Calculated properties

| crystal | space group | system | method | remark | result |
|---|---|---|---|---|---|
| amorphous SiO2 with 4.1 OH per nm² | - | surface O atom (bonded to Si, and to C of the adsorbate; 2.2 Å below the adsorbate-free surface's top heavy atom) beside reacted C2H4 (inserted into a surface Si-O bond), coverage 0.69 per nm² | r2SCAN ΔSCF on r2SCAN+rVV10 geometries | its lab check passed, but had no case like this; one small patch, and a learned potential made the glass; the surface is metastable, as it has a lower form; other products may be lower | BE(O 1s) relative to E_vac of the surface prior to adsorption (single-line experimental calibration) 538.09 eV; O 1s CLS relative to the substrate component -0.11 eV; O 1s CLS in the initial-state approximation, relative to the substrate peak -0.01 eV; final-state contribution to the O 1s core-level shift relative to the substrate peak -0.10 eV |
| amorphous InGaZnO4 (cooled at 3 K/ps) | - | defect-free | LAK on r2SCAN geometries | such values missed their lab check; a learned potential made the glass | site- and sample-averaged magnitude of the quadrupolar coupling C_Q for ¹⁷O (7 quenched samples) 3.41 MHz; lowest per-sample mean magnitude of the ¹⁷O nuclear quadrupole coupling constant C_Q across 7 quenched samples 3.12 MHz; average magnitude of the ¹⁷O quadrupole coupling constant C_Q, highest of 7 melt-quenched structures 3.59 MHz; scatter (1σ) of the mean size of the quadrupole coupling C_Q of ¹⁷O (over 7 quenched samples) 0.15 MHz; mean size of the quadrupole coupling C_Q of ⁶⁷Zn (mean over 7 quenched samples) 22.1 MHz; mean size of the quadrupole coupling C_Q of ⁶⁷Zn (lowest of 7 quenched samples) 20.9 MHz |
| gaseous Se(vinyl) | - | name: vinylselenium | B2GP-PLYP-D3(BJ)//ωB97X-D3(BJ) | not checked against measurements | ionisation energy (vertical) 8.64 eV; vertical electron affinity 1.97 eV; adiabatic electron affinity (AEA) 2.04 eV; anion vertical electron detachment energy (VEDE) 2.06 eV |
| diamond cubic Si | Fd-3m | interstitial C next to interstitial C, charge -1, spin 1/2, about Cs symmetry, nucleus: Si with 4 Si at 2.32 to 2.36 Å, 3.14 Å from the atom with the most spin, mean of 2 alike | HSE06 | - | integrated spin magnetization in the atom's Voronoi volume 0.035 electrons; site-projected net spin of s character (PAW sphere) 0.004 electrons; PAW-sphere p spin population of the atom 0.012 electrons; d-projected spin magnetization within the atom's PAW sphere 0.001 electrons |
| surface reaction CNCO_ads → CN_ads + CO_ads over Ru(10-15) | - | - | RPBE//rev-vdW-DF2 | not checked against measurements | ΔrE for separately adsorbed species -1.26 eV |
| monoclinic HfO2 | P21/c | Pd on Hf's site, charge -2, atom: O with 1 Pd at 1.97 Å and 2 Hf at 1.99 to 2.12 Å, 2.0 Å from the defect | r2SCAN ΔSCF | such values missed their lab check | O 1s BE shift referenced to the same crystallographic site in the pristine host -0.54 eV; O 1s core-level binding energy shift relative to the average over O sites in the perfect crystal -0.79 eV; O 1s initial-state CLS vs. the equivalent site in defect-free bulk -0.25 eV; core-hole screening component of the oxygen 1s XPS chemical shift vs. the same crystallographic site in the defect-free crystal -0.29 eV |